Simulation summary

formula  space group  system  functional  result
SnCd3SeTe3  Amm2  +1.5% shear strain between [100] and [010]  r2SCAN-L  E_strained − E_unstrained 0.251 meV per atom; shear stress τ 0.157 GPa
Co6HfTaTiSi6  Fmm2  -  r2SCAN+SOC  density of electronic states g(E) within roughly 0.4 eV on either side of the Fermi level 0.485 states/eV per atom